First-principles data

r²SCAN with independent particles and G0W0's gap, where absorption reaches 1 per μm gives orthorhombic Hf2 O10 Pb3 [Pbcn] (gap: G0W0, wavelength: 589, thickness: 500) a photon energy at which the absorption coefficient reaches 1 μm⁻¹ of 1.87 eV.

r²SCAN+rVV10 with independent particles and G0W0's gap, where absorption reaches 1 per μm predicts that CdAs2O6 [P-31m] (gap: G0W0, wavelength: 589, thickness: 500) (remark: by direct transitions alone, 0.50 eV above the indirect gap) has a photon energy at which the absorption coefficient reaches 1 μm⁻¹ of 5.42 eV.